Simulation summary

According to PBE+D3(BJ), a mercury-for-gallium substitution (next to 1 Ga and 3 Se) in Ga2In2SSe3 (No. 156) (site fraction 1/8) (remark: doubtful: the moment doesn't fit the electron count, so bands are partly filled on this k-mesh) has a net spin moment of the cell of 0.556 μB and a largest spin moment on one atom of 0.038 μB. According to DFT-PBEsol, a titanium-for-scandium substitution (site 1 of 3) in In2N7Sc5 (No. 166) (x_Ti = 20%) (remark: doubtful) has a net spin moment of the cell of 0.110 μB and a largest spin moment on one atom of 0.070 μB. At the SCAN level, a neutral arsenic self-interstitial in CuAu-ordered AlAs2In (32-atom supercell) (remark: doubtful) shows a net spin moment of the cell of 0.989 μB. At the r2SCAN+rVV10 level, an antimony-for-sulfur substitution in PbS (No. 186) (site fraction 1/18) (remark: doubtful) shows a net spin moment of the cell of 0.205 μB and a largest spin moment on one atom of 0.033 μB. According to PBE+D4, a neutral selenium self-interstitial in BiNaSe2 (No. 160) (32-atom supercell) has a net spin moment of the cell of 2.002 μB and a largest spin moment on one atom of 0.633 μB. At the DFT-PBE level, a neutral Si vacancy (next to 2 Ge and 2 Si) in SiGe (Cm) (36-atom cell) (remark: doubtful) shows a net spin moment of the cell of 0.245 μB and a largest spin moment on one atom of 0.025 μB. At the LAK level, Fe substituting for Al (site 2 of 4) in Al4Se3S (P3m1) (1 in 16) (remark: doubtful) shows a net spin moment of the cell of 5 μB. At the DFT-PBEsol level, a neutral zinc-on-aluminum antisite in AlGaO4Zn (No. 74) (28-atom supercell) (remark: doubtful: the moment doesn't fit the electron count, so bands are partly filled on this k-mesh) shows a net spin moment of the cell of 0.707 μB and a largest spin moment on one atom of 0.090 μB. At the PBE+D3(BJ) level, the neutral bismuth vacancy in BiF5 (No. 87) (24-atom supercell) shows a net spin moment of the cell of 1 μB and a largest spin moment on one atom of 0.145 μB. At the PBE0 level, Fe substituting for Mo (next to 6 Se) in Mo2SSe3 (P3m1) (1 in 8) (remark: doubtful) shows a net spin moment of the cell of 2 μB. At the DFT-PBEsol level, the neutral cesium vacancy in CsF2K (No. 123) (32-atom supercell) shows a net spin moment of the cell of 1 μB and a largest spin moment on one atom of 0.081 μB. At the revPBE level, a neutral Sc vacancy in ScInN2 (R-3m) (28-atom cell) (remark: doubtful: the moment doesn't fit the electron count, so bands are partly filled on this k-mesh) shows a net spin moment of the cell of 0.672 μB and a largest spin moment on one atom of 0.060 μB.